Computed values

tin telluride(110) surface (Pm-3m, no. 221) (outermost layer SnTe, subsurface SnTe) was studied in r2SCAN+rVV10, where its direction-averaged surface stress (tensile positive) equals -0.2 N/m.